First-principles data

Q: What does DFT-r2SCAN give for C interstitial near the nitrided SiO2/4H-SiC interface on the polar faces (0.4 Å into the 4H-SiC from interface 1, the Si face, (0001), of 4H-SiC against nitrided SiO2, bonded to 4 Si at charge +2, bonded to 4 Si at charge -2) (remark: one site in one model; the defect moves or rebonds away from this site; a charge may be bound only by the small cell; its depth differs with its charge; the same calculation in HSE06 missed its lab check)?
A: The effective correlation energy U_eff at charge state +1 is 1.58 eV.

Task: estimate the LAK on r²SCAN geometries result for an O atom (of a hydroxyl; neighbours Ga at 1.87 Å (which has 4 O), In at 2.16 Å (5 O); H at 0.996 Å; 1.0 Å from the defect) at interstitial H (charge +1; as a hydroxyl; nearest metals Ga at 2.3 Å, Ga at 2.5 Å, In at 2.7 Å, In at 2.8 Å and Ga at 3.3 Å) in amorphous In-Ga oxide (In:Ga = 1:1) (remark: such values missed their lab check; a learned potential made the glass; includes a lasting rearrangement of the glass).
Answer: C_Q (e²qQ/h) of ¹⁷O 6.03 MHz and EFG asymmetry parameter η 0.41

Task: estimate the HSE06 ΔSCF on r²SCAN geometries result for an In atom (neighbours O at 2.10, 2.17, 2.17, 2.23 and 2.23 Å; H at 1.92 Å; nearest metal In at 3.15 Å; 1.92 Å from the defect) at an O vacancy holding one H (charge +1; as H on metal; the missing O was bonded to 3 In and 1 Ga; nearest metals In at 2.1 Å, Ga at 2.2 Å, In at 2.2 Å, In at 2.5 Å and In at 3.4 Å) in amorphous InGaO_x (In/Ga = 3/1) (remark: not checked against measurements; a learned potential made the glass; without the cell's charged background, about 0.2 eV higher per unit of positive charge).
Answer: In 3d chemical shift in binding energy, referenced to the average of all In sites in the defect-free film -0.12 eV

Q: What does dielectric-dependent range-separated hybrid r²SCAN give for isolated Al adatom on an unsupported SnO monolayer (remark: the same atoms are lower as another defect; such values missed their lab check)?
A: The (+/0) CTL above the VBM is 1.99 eV, the (+/0) CTL below the CBM is 3.63 eV, the position of the +1/0 defect transition level relative to E_vac is -5.06 eV, the (0/-) CTL above the VBM is 3.68 eV, the (0/-) CTL below the CBM is 1.94 eV and the position of the 0/-1 defect transition level relative to E_vac is -3.38 eV.

Q: What does HISS give for a platinum interstitial in ZB gallium arsenide (μ_tot(q = +1) = 1 μB, μ_tot(q = 0) = 0 μB) (remark: from an extrapolated curve; such barriers missed their lab check, and real ones can be far lower)?
A: The classical hole capture barrier at charge 0 from the configuration coordinate diagram is 0.04 eV.

Task: estimate the r²SCAN+rVV10 result for the etch step (*Si)3SiBr + HCl(g) → (*Si)2SiBrCl + *SiH (HCl breaking the Si-Si back bond) on Br-terminated Si(111) (one Br per surface Si atom) (1.15 nm² slab model) (remark: its k-points omit Γ, so the gap may be too wide).
Answer: E_HOMO (slab, before reaction, vs. vacuum) -5.68 eV and slab conduction band minimum (CBM) including surface states, relative to vacuum, before reaction -4.40 eV

Task: estimate the DFT-HSE06 result for gallium incorporated on the zirconium sublattice paired with gallium incorporated on the zirconium sublattice in baddeleyite (zirconia) (charge -1, spin 1/2, about C1 symmetry, nucleus: Zr with 7 O at 2.03 to 2.29 Å, 2.2 Å from the atom with the most spin) (remark: this charge is never the stable one; the isotropic part is numerically unsure by about 3 MHz; the isotropic part lacks core polarization).
Answer: smallest-magnitude principal value of the ⁹¹Zr hyperfine tensor -0.08 MHz, A(⁹¹Zr) principal value (middle in magnitude) 3.43 MHz and largest-magnitude principal value of the ⁹¹Zr hyperfine tensor 4.17 MHz

Q: What does LC-ωPBE-D3(BJ)/SMD//B3LYP-D4 give for the wet-etch step in which H3PO4 and H3O⁺ in water jointly break the Si-O bond of the SiO2 cluster model Si(OSiH3)3-OH (associative reaction path, 1 M etchant as a preformed complex, 3 added explicit waters) (remark: this method missed its lab check; in ωB97M-V/SMD it lies below a neighboring minimum, so is no barrier from that side)?
A: The G(TS2) − G(separated reactants) for the Si–O bond-breaking step at 25 °C is 55.5 kJ/mol.

Q: What does transition-state theory on RPBE with r²SCAN+rVV10's prefactor give for an isolated W adatom at the A step of stepped Ag(111) (square microfacet) (remark: the same calculation in r2SCAN+rVV10 missed its lab check on barriers; the adatom is metastable, as it's lower once it enters or rearranges the surface; only a scale, as the barrier is under 3 kT)?
A: The k_terrace per path for hopping (T = 25 °C) is 2.1e+11 s⁻¹, the k_terrace per path for hopping (T = 100 °C) is 2.9e+11 s⁻¹, the k_terrace per path for hopping (T = 250 °C) is 4.2e+11 s⁻¹ and the k_terrace per path for hopping (T = 400 °C) is 5.2e+11 s⁻¹.

Task: estimate the HISS result for O-vacancy defect in an a-In-Y-O film composition of In:Y = 5:1 (atomic) (averaged over sites) (remark: a learned potential made the glass; not checked against measurements; only 6 of 12 sites gave a value; in r2SCAN it would probably ionise first at most sites; a larger cell would probably lower r2SCAN's barrier at most sites).
Answer: lowest vacancy hopping barrier for a single hop in the 0 charge state 1.42 eV

Q: What does DD-r²SCAN give for zirconium incorporated on the scandium sublattice paired with a hydrogen interstitial in bixbyite scandium oxide (global-minimum configuration found for each charge state) (remark: not checked against measurements)?
A: The lowest principal elastic dipole moment at charge 0 (positive sign: defect expands the lattice) is 3.5 eV, the second-largest principal component of the elastic dipole tensor for charge state 0 (positive if the defect expands the lattice) is 4.4 eV and the largest eigenvalue of the defect force-dipole tensor at charge 0 (positive when the defect expands the lattice) is 6.4 eV.

Q: What does LAK with a full core hole on r²SCAN geometries give for an O atom (neighbours In at 2.22 Å (which has 6 O), In at 2.22 Å (5 O), In at 2.25 Å (6 O), In at 2.29 Å (5 O); 2.43 Å from the defect) at an O vacancy (charge +2; the missing O was bonded to 3 In; nearest metals In at 2.3 Å, In at 2.4 Å, In at 2.4 Å, In at 3.2 Å and In at 3.5 Å) in amorphous In-Zn oxide (In:Zn = 5:1) (remark: such values missed their lab check; a learned potential made the glass)?
A: The O K-edge absorption onset shift relative to the same atom without the defect is 0.11 eV and the defect-induced shift of the same atom's O K-edge absorption centroid is 0.06 eV.